DFT results

With PBEsol on r2SCAN+rVV10 geometries, we obtain for (In, F) co-substituted perovskite CaTiO<sub>3</sub> (1 In on Ti sites and 1 F on O sites per 8 formula units) (minimum-energy configuration among those sampled, fully optimized, P1 symmetry, a ≤ b ≤ c in pseudocubic notation) (remark: not checked against measurements) a mean Born effective charge Z*<sub>aa</sub> of In of 4.08 e, an average In Born charge Z* parallel to b of 4.13 e, a mean In Born charge Z* parallel to the c axis of 3.38 e, a mean Born effective charge Z*<sub>aa</sub> of O of -2.92 e, an average O Born charge Z* parallel to b of -2.92 e and a mean O Born charge Z* parallel to the c axis of -2.79 e.